a-Si₃N₄ with an areal density of 4.3 per nm² for NH₂ and 4.3 per nm² for NH, reaction N-H* + Mo(C6H6)2 → N-Mo(C6H6)(C6H6·H)*, A = 1.16 nm² per cell | r²SCAN+rVV10 (remark: this method missed its lab check on barriers; a lower path may exist; an approximate top, which may be no true saddle; its edge-sharing tetrahedra may be unusually reactive; one patch of a glass that a learned potential made; the slab has a lower form) | activation barrier relative to the adsorbed state: 1.82 eV
short-circuited Pt(111)/ZrO₂(001)/Pt(111) capacitor with a polar Pca2_1 film, 8 cation layers thick, fcc Pt strained to match the film, abrupt interfaces, single domain, polarization referenced to cubic fluorite | PBEsol in Quantum ESPRESSO on r²SCAN+rVV10 geometries (remark: the same calculation in HSE06 missed its lab check; the electrode is strained by up to 5.3%; an electrode reconstructed) | Φn (P pointing away from the interface): 2.30 eV | electron Schottky barrier height with polarization pointing toward the interface: 2.39 eV | hole Schottky barrier height with polarization pointing away from the interface: 1.53 eV | hole barrier Φh at the interface with positive bound polarization charge: 1.43 eV
yttrium- and scandium-doped Pca2_1 ZrO₂ with the two dopants on 6.25% and 6.25% of the cation sites respectively and 3.12% of the O sites vacant for charge compensation, fully relaxed, one Zr₂₈Y₂Sc₂O₆₂ SQS, lowest unconstrained polarization switching pathway found for 32 f.u. | GGA-PBEsol (remark: not checked against measurements; a more distorted form of the stress-free polar phase is lower) | polarisation switching barrier: 19.3 meV per formula unit
gaseous TiClBr3, name: tribromochlorotitanium | ωB97M-V//ωB97X-D3(BJ) | Br 4p character of the orbital vacated on vertical ionization: 100 % | √⟨r²⟩ of the orbital emptied upon vertical ionization: 2.5 Å
He–Na pair (neutral atoms, isolated), pair energy minus the sum of the isolated-atom energies, lowest state found | scalar-relativistic ωB97M-V (remark: not checked against measurements) | potential energy of interaction with the atoms 0.05 Å apart: 4641.2 eV | potential energy of interaction with the atoms 0.07 Å apart: 2992.2 eV | potential energy of interaction with the atoms 0.1 Å apart: 1815.4 eV | potential energy of interaction with the atoms 0.125 Å apart: 1291.7 eV | potential energy of interaction with the atoms 0.15 Å apart: 956.4 eV | potential energy of interaction with the atoms 0.2 Å apart: 565.8 eV
reaction Rh(Me-amd)(CO)2* → Rh(CH3NC(CH3)NCH2)(CO)2* + H* on Rh(111), Me-amd: N,N'-dimethylacetamidinate | RPBE//rev-vdW-DF2 | forward activation barrier from the adsorbed reactant: 0.42 eV | transition-state level on the energy profile, with the gas-phase reactant as zero: -0.56 eV
aqueous half-reaction [RuO3(OH)(H2O)] + H⁺ + e⁻ ⇌ [RuO(OH)4] | ωB97M-V/SMD//B3LYP-D4 with no outer waters (remark: this method missed its lab check; the method's mean absolute error on like measurements is 0.49 V) | standard-state reduction potential referenced to SHE: 2.01 V
the gas-phase addition WO2Cl2 + N2H4 → WO(NH2NH)(OH)Cl2 | transition-state theory with Eckart tunneling on CCSD(T)//ωB97X-D3(BJ) (remark: not checked against measurements; may be far slower at low pressure; its basis overbinds saddles with such heavy atoms, so the barrier is probably too low) | log₁₀ of the rate coefficient in cm³ molecule⁻¹ s⁻¹ at 100 °C in the high-pressure limit: -20.6 | log₁₀ of the rate coefficient in cm³ molecule⁻¹ s⁻¹ at 200 °C in the high-pressure limit: -19.6 | log₁₀ of the rate coefficient in cm³ molecule⁻¹ s⁻¹ at 300 °C in the high-pressure limit: -18.8 | log₁₀ of the rate coefficient in cm³ molecule⁻¹ s⁻¹ at 400 °C in the high-pressure limit: -18.2
ZnTe, Ru dopant on a Zn site | HSE | emission linewidth at room temperature for electron capture by the 0 charge state: 0.25 eV
amorphous phosphosilicate with a 1:8 phosphorus-to-silicon atom ratio (represented by Si₃₂P₄O₇₄), reaction Si-O + HBr → Si-Br + H-O of one molecule with one Si-O bond, for cleavage of one 1.63 Å bond selected for a low transition-state energy, where the attacked Si has 4 O neighbors and the departing O has 2 Si neighbors, with an Si–O–Si angle of 126° | r²SCAN+rVV10 (remark: the glass is a bond-switching model; rough, as the saddle's unstable mode wasn't resolved; the attacked bond doesn't fully break) | zero-point energy correction to the transition-state energy relative to the free gas and the empty glass: 0.07 eV
the aqueous cleavage of the Si-N bond of Si(NH2)3-NH2 (a cluster model of silicon nitride) by water (helped by H3PO4), 3 further explicit waters, etchant at 1 mol/L, an alternative to the lowest path found, associative path | PBE0-D3(BJ)/SMD//B3LYP-D4 (remark: this method missed its lab check; ωB97M-V's Si-N barriers are far below those from measured etch rates) | ΔG‡ at 25 °C (maximum rise in G from the reactants or any prior minimum): 39.1 kJ/mol
ZrO₂ (polar orthorhombic, No. 29) doped with Gd and Ta on 12.5% and 12.5% of the cation sites respectively, zero external stress, one Zr₂₄Gd₄Ta₄O₆₄ SQS supercell, one domain, index 1 for the long axis and 3 for the polar axis, pointing along P relative to fluorite | GGA-PBEsol (remark: not checked against measurements) | stiffness tensor element c44: 77 GPa | stiffness tensor element c55: 75 GPa | stiffness tensor element c66: 112 GPa
an O vacancy in amorphous In-Ga-Zn oxide (In:Ga:Zn = 3:2:1), 174-atom sample no. 3 | HISS + transition-state theory with r²SCAN prefactors (remark: a learned potential made the glass; not checked against measurements; corrected for the glass's own relaxation) | log10 of the defect diffusion coefficient in cm²/s for charge state +2 at 100 °C: -19.5 | log10 of the defect diffusion coefficient in cm²/s for charge state +2 at 200 °C: -15.8 | log10 of the defect diffusion coefficient in cm²/s for charge state +2 at 300 °C: -13.4 | log10 of the defect diffusion coefficient in cm²/s for charge state +2 at 400 °C: -11.7
perovskite-type SrTiO₃ in which zirconium replaces 1 of the titanium atoms in 4 formula units, (111) film biaxially strained by -2%, P1 structure, pseudo-cubic cell with a ≤ b ≤ c | PBEsol on r²SCAN+rVV10 geometries (remark: this method missed its lab check; for one orientation of the dopants) | optical relative permittivity parallel to a: 5.74 | high-frequency relative permittivity ε∞ in the b direction: 5.76 | ε∞ along c: 5.64
GaP, C dopant on a Ga site | HSE (remark: a charge may not be stable; this method missed its lab check) | (0/+) donor level above the valence band: 1.18 eV | (0/+) donor level below the conduction band: 1.08 eV | (-/0) acceptor level above the valence band: 1.41 eV | (-/0) acceptor level below the conduction band: 0.85 eV; vs observed: GaP (F-43m): defect level above the valence band = 0.054 eV (for C, acceptor)
MgCl₂ (101̄4), reaction Mg(THF)* + THF(g) → Mg(THF)2* at a top Mg atom (originally bonded to 5 Cl), surface area of 1.56 nm² per cell | rev-vdW-DF2//r²SCAN+rVV10 (remark: not checked against measurements; a state may be metastable) | ligand-uptake reaction energy: -0.35 eV
ZnS (F-43m), slip by 1/6[11-2] on (111), in the glide set, with 10×10²⁰ free holes per cm³ | r²SCAN (remark: not checked against measurements) | unstable stacking-fault energy, relaxed only along the normal: 707 mJ/m² | normalized displacement at the GSFE curve maximum, with atoms relaxed only normal to the fault plane: 0.5 | ideal shear strength (atoms relaxed only normal to the slip plane): 11.01 GPa | generalized stacking fault energy (GSFE) at the end of the slip path, relaxed only normal to the fault plane: 13.6 mJ/m²
clean Cu(111), reaction [C5H4N]* + Ru(tmm)(CO)3 → [C5H4N]Ru(tmm)(CO)2* + CO (Ru(tmm)(CO)3 = tricarbonyl(trimethylenemethane)ruthenium) at a full inhibitor layer of pyridine (bound by pyridine → C5H4N* + ½ H2; 4.7 per nm²), less one molecule per cell,, 10 Pa gas pressure, 1.48 nm² cell | transition-state theory on optB88-vdW//r²SCAN+rVV10 (remark: not checked against measurements; from a constrained structure, not a true saddle; with estimated vibrations) | lg(k/s⁻¹) for the reaction starting from the adsorbed state, 250 °C: -16.8
5-layer stack of MoS2 in AbA CaC BcB CaC AbA stacking, stacking listed bottom to top, anions in uppercase | r²SCAN+rVV10 | a (constrained to the monolayer lattice constant aML): 3.171 Å | potential step (top vacuum minus bottom vacuum): 0.0 mV | out-of-plane 2D polarisation (positive upwards): 0.000 pC/m
an isolated pair of neutral Ne and Se atoms, lowest electronic state found, spin-unrestricted | scalar-relativistic r²SCAN | net number of unpaired electrons at 0.45 Å: 0.00 | net number of unpaired electrons at 0.6 Å: 0.00 | net number of unpaired electrons at 0.7 Å: 0.00 | net number of unpaired electrons at 0.8 Å: 0.00 | net number of unpaired electrons at 0.9 Å: 0.00 | net number of unpaired electrons at 1 Å: 0.00
stack of pseudomorphic Ge on Si(001), interface no. 2 | HISS (remark: not checked against measurements) | conduction band offset (CBM of Si less that of Ge): -0.29 eV
monoclinic HfO₂(010) slab contacted on both sides by TiN(001), with a surplus of 3.7 O atoms nm⁻², O atom (bonded to 1 Ti at 1.92 Å and 3 Hf at 2.19 to 2.43 Å; bonded to the added Ti; 4.2 Å into the monoclinic HfO2(010) from the electrode's outer plane) at Ti on Hf's site (3.2 Å into the monoclinic HfO2(010) from the electrode's outer plane) in a stack | LAK ΔSCF on r²SCAN geometries (remark: atoms' shifts narrowly missed their lab check; one small model of the interface) | defect-induced shift in the O 1s binding energy of the same atom: 0.05 eV
amorphous In-Zn-O with In:Zn = 2:1, In atom (bonded to 5 O; to 6 O without the defect; 2.63 Å from the defect) at an O vacancy (charge +2; the missing O was bonded to 3 In; nearest metals In at 2.1 Å, In at 2.6 Å, In at 3.4 Å, In at 3.5 Å and In at 3.5 Å) | r²SCAN (remark: such values missed their lab check, which had only other elements; a learned potential made the glass) | nuclear quadrupole interaction constant C_Q(¹¹⁵In): 196 MHz | EFG asymmetry parameter η: 0.25
methylated amorphous SiO₂ with 2.8 Si-CH₃/nm² and 1.4 OH/nm² (model of SiOCH), 1,3-diisopropylimidazol-2-ylidene adsorbed, A = 1.45 nm² per cell | rev-vdW-DF2//r²SCAN+rVV10 (remark: not checked against measurements; one patch of a glass that a learned potential made; the slab may have a lower form) | molecular ΔE_ads (negative for binding): -0.86 eV
bare Pt(111), one impact of a neutral 6.8 eV Xe atom, incident at 45° from the normal, on a line that passes 0.88 Å from Pt at the top and 1.29 Å from Pt at the top, slab at 0 K, depths below the host's highest atom, negative above it | r²SCAN molecular dynamics (remark: one trajectory, not a mean) | potential energy change at 362.4 fs: 1.22 eV
low-density non-crystalline InGaZnO₄ (mass density 4.75 g/cm³), In atom (bonded to 5 O; 3.30 Å from the defect) at interstitial H (charge -1; as H on metal; nearest metals Ga at 1.5 Å and In at 3.3 Å) | r²SCAN (remark: such values missed their lab check, which had only other elements; a learned potential made the glass; usually not the lowest form at this charge) | nuclear quadrupole interaction constant C_Q(¹¹⁵In): -185 MHz | EFG asymmetry parameter η: 0.47
O vacancy with added 2 F near the interface of orthorhombic Hf0.5Zr0.5O2(100) on amorphous SiO2, 0.3 Å beyond interface 1, inside orthorhombic Hf₀.₅Zr₀.₅O₂ | TASK (remark: one site in one model; shallow levels aren't counted) | lowest-formation-energy charge state at the VBM of orthorhombic Hf₀.₅Zr₀.₅O₂: 1 e | stable charge state with the Fermi level at the CBM of orthorhombic Hf₀.₅Zr₀.₅O₂: 0.00 e
O(ads) on Mo(110) predosed with O to 8.0 atoms per nm², in-plane cell area 1.12 nm² | optB88-vdW//rev-vdW-DF2 (remark: the same calculation in rev-vdW-DF2 missed its lab check on clean surfaces) | E_f (vs. H₂O(g), H₂(g)): -1.41 eV | adsorption energy relative to that on the clean surface (positive = destabilized): 0.50 eV
gaseous Ta(O)H(OiPr)2⁺, doublet, rearranged, cation of: hydridodiisopropoxooxotantalum | ωB97X-D3(BJ) | zero-point energy: 5.732 eV
SiF₃I(ads) → SiF₃(ads) + I(ads) on Si-terminated Mo₃Si(110) | rev-vdW-DF2 | dTS(Si-I), breaking bond: 2.57 Å | magnitude of the TS imaginary frequency with the slab atoms held fixed: 80 1/cm | net Bader charge of the adsorbate at the transition state: -0.16 e | zero-point energy correction to the forward activation energy: -0.02 eV
Ge, interstitial F atom adjacent to B on a lattice site, at the measured lattice, charge 0, atom: B with 1 F at 1.50 Å and 3 Ge at 2.13 to 2.14 Å, part of the defect | r²SCAN ΔSCF (remark: such values missed their lab check, which had only other elements; one k-point can split like atoms by about 0.3 eV) | B 1s XPS chemical shift vs. B on the Ge site (q = -1): 1.41 eV | B 1s BE shift due to initial-state effects, relative to the B-on-Ge defect at q = -1: 1.08 eV | final-state contribution to the B 1s core-level shift relative to B on the Ge site in charge state -1: 0.33 eV
B-substituted wurtzite Al₀.₇₅Sc₀.₂₅N (8.33% cation-site substitution), film orientation (0001), +3% biaxial strain, Al₃₂Sc₁₂B₄N₄₈ simulation cell, one quasi-random structure | r²SCAN+rVV10 | mean net Bader charge of Al: 2.49 e | mean net Bader charge of B: 2.24 e | mean net Bader charge of Sc: 1.90 e | mean net Bader charge of N: -2.32 e